Simulation summary

Crystal & Space group & System & Theory & Remark & N(E) within ~0.4 eV of E$_F$ [states/eV per atom] \\
\hline
CoPtSi2 & Pmc21 & In substituting for Si (next to 4 Co, 2 Pt and 2 Si), 12.5% In & DFT-PBE & - & 0.334 \\
VTaTiN$_3$ & #5 & - & DFT (r2SCAN) & - & 0.543 \\
Mo$_3$WTa$_3$ & #160 & point defect Nb$_{\mathrm{Ta}}$ (site 3 of 3), under -2.25% of biaxial strain in the (0001) plane, 1 in 12 & DFT (LDA) & - & 0.495 \\
AuPt & #123 & neutral point defect Vac$_{\mathrm{Pt}}$, 32-atom cell & DFT-PBEsol & doubtful & 0.796 \\
PbGa$_4$Si & #160 & - & DFT-PBEsol & - & 0.425 \\
Nb$_2$CS$_2$ & - & point defect N$_{\mathrm{C}}$ in a sheet, 14.3% N & DFT-PBEsol & - & 0.295 \\
MoNbS$_4$ & #187 & neutral point defect Vac$_{\mathrm{Mo}}$, 24-atom cell & DFT (LDA) & - & 0.715 \\
Pt$_2$LaSi$_2$ & #139 & - & BLYP & - & 0.589 \\
HfWO5 & Pm & - & revPBE & doubtful: the average over energy may be far from the value at the Fermi level itself, and can even change the other way & 0.021 \\
alpha′-Ag3In & Pm-3m & neutral C interstitial, 32-atom cell & DFT-PBEsol & doubtful & 0.294 \\
GeAlAsSe & #123 & - & DFT-PBE & - & 0.224 \\
Cu & #225 & neutral point defect Vac$_{\mathrm{Cu}}$, 27-atom cell & DFT (r2SCAN) & - & 0.258 \\
TaW2MoS8 & P3m1 & neutral S-on-W antisite (site 2 of 2), 36-atom cell & optB88-vdW & - & 0.239 \\
InGa$_2$SbBi$_2$ & #156 & point defect Pb$_{\mathrm{Ga}}$ (next to 4 Bi), 1 in 8 & DFT-PBEsol & - & 0.160 \\
Al$_3$NPSb & #8 & neutral point defect Vac$_{\mathrm{P}}$, 36-atom cell & DFT-PBEsol & - & 0.183 \\
TaTiSr$_2$O$_6$ & #123 & point defect Na$_{\mathrm{Sr}}$, 1 in 8 & DFT-PBE & doubtful & 0.196 \\